According to r2SCAN+rVV10, the yttrium bismuth arsenide Y5Bi4As (I4/mmm) has a mean Bader charge on yttrium atoms of 1.73 e, a mean Bader charge on bismuth atoms of -1.69 e and a mean Bader charge on arsenic atoms of -1.89 e.
According to r2SCAN+U shifted to the HSE06 gap, NbW3(PO4)6 (P1) has a refractive index n (λ → ∞) of 2.14, an ion-clamped dielectric constant of 4.59, a refractive index at 589 nm of 1.81, a birefringence Δn at long wavelengths of 0.148, a birefringence (λ = 589 nm) of 0.092 and an absorption threshold for vertical transitions at α = 1 μm⁻¹ of 0.56 eV.